formula & system & functional & remark & result \\
\hline
third transition state in the aqueous cleavage of the Si-C bond of SiF3-C6H5 (a cluster model of a low-k film, as made or after a plasma) by HF2⁻ & 3 further explicit waters, etchant at 1 mol/L, associative path; at this point: Si-C breaks and H transfer & B3LYP-D4/C-PCM & - & Si(central)–C(leaving) bond length 2.137 angstrom; absolute value of the imaginary frequency 1252 1/cm \\
the second transition state in the aqueous cleavage of the Si-C bond of SiF3-CH2NH2 (a cluster model of a low-k film, as made or after a plasma) by HF & 3 further explicit waters, etchant at 1 mol/L, associative path; at this point: Si-F forms and 3 H transfers & B3LYP-D4/C-PCM & - & Si(central)–C(leaving) bond length 1.931 angstrom; absolute value of the imaginary frequency 180 1/cm; bond-forming Si–F distance 2.229 angstrom; angle of the bond being formed to the leaving-group bond 80 degrees \\
homogeneous gas reaction SiH(CH3)3 + SiCl2 → CH3SiH(CH3)SiCl2CH3 (bond insertion) & - & ωB97X-D3(BJ) & - & product Si-C distance for the bond that was broken 3.59 angstrom; Si–C Mayer bond order in the product (broken bond) 0.00; Si-Si distance (new bond in the product) 2.32 Å; Si-Si Mayer bond order (new bond in the product) 0.91; interatomic distance R(Si-C) of the newly created bond in the product 1.85 angstrom; Si–C Mayer bond order in the product (new bond) 1.17 \\
gas-phase reaction Si(CH3)4 + CH3SH → Si(CH3)3(SCH3) + CH4 & - & ωB97X-D3(BJ) & - & Si–C interatomic distance for the bond that reacts in the first reactant 1.88 angstrom; Mayer bond order (MBO) of the reactive Si–C bond in the first reactant 1.12; q(Si) (Hirshfeld, reactant 1) 0.39 e; H–S bond length (reacting bond, second reactant) 1.34 angstrom; BO_Mayer(H–S) of the reacting bond in reactant 2 0.98 \\
gas-phase protonolysis SiCl(CH3)2(N(CH3)2) + HCl → SiCl2(CH3)(N(CH3)2) + CH4 & - & ωB97X-D3(BJ) & - & Si–C interatomic distance for the bond that reacts in the first reactant 1.86 angstrom; Mayer bond order (MBO) of the reactive Si–C bond in the first reactant 1.16; q(Si) (Hirshfeld, reactant 1) 0.40 e; H–Cl bond length (reacting bond, second reactant) 1.28 angstrom; BO_Mayer(H–Cl) of the reacting bond in reactant 2 0.99 \\
transition state of the gas-phase reaction MoH2Cp2 + SiF(OSiH3)3 → MoH2CpF + Si(OSiH3)3(cyclo[CHCHCHCHCH]) & singlet path; second reactant: a molecular model of a fluoride; surface modeled: silica & ωB97X-D3(BJ) & - & r(Si–C) for the bond being formed 1.97 angstrom; Mayer bond order (MBO) of the Si–C bond being formed 0.81 \\
transition state of the gas-phase reaction CoCp(CO)2 + SiF(OSiH3)3 → CoF(CO)2 + Si(OSiH3)3(cyclo[CHCHCHCHCH]) & singlet path, step 1 of 2; second reactant: a molecular model of a fluoride; surface modeled: silica & ωB97X-D3(BJ) & another of the model's groups binds in the highest saddle, which may lie too low & separation of the silicon and carbon atoms between which the reaction forms a bond 1.96 angstrom; Mayer bond order for the silicon–carbon bond established in the course of the reaction 0.83 \\
transition state in the aqueous cleavage of the Si-C bond of Si(OSiH3)(OH)2-CH3 (a cluster model of a low-k organosilicate) by H3PO4 & 3 further explicit waters, etchant at 1 mol/L, direct path with no adduct; at this point: Si-O forms, Si-C breaks and 3 H transfers & B3LYP-D4/C-PCM & - & Si(central)–C(leaving) bond length 2.125 angstrom; absolute value of the imaginary frequency 1359 1/cm; bond-forming Si–O distance 1.825 angstrom; angle of the bond being formed to the leaving-group bond 179 degrees \\
intermediate of OH⁻-mediated Si-C bond cleavage in Si(OH)3-CH3, a cluster model of low-k organosilicate glass, in aqueous solution & 4 further explicit waters, etchant at 1 mol/L, associative path; at this point: adduct & B3LYP-D4/C-PCM & - & Si(central)–C(leaving) bond length 1.889 angstrom \\